First-principles data

Q: What does LAK on r2SCAN geometries give for a Zn atom (bonded to 3 O; to 4 O without the defect; 1.62 Å from the defect) at an O vacancy (charge 0; the missing O was bonded to 1 In, 1 Ga and 1 Zn; nearest metals Zn at 1.6 Å, Ga at 1.9 Å, In at 1.9 Å, Ga at 2.6 Å and Ga at 3.0 Å) in a-InGaZnO4 (remark: such values missed their lab check; a learned potential made the glass)?
A: The ⁶⁷Zn quadrupolar coupling constant C_Q is 14.7 MHz.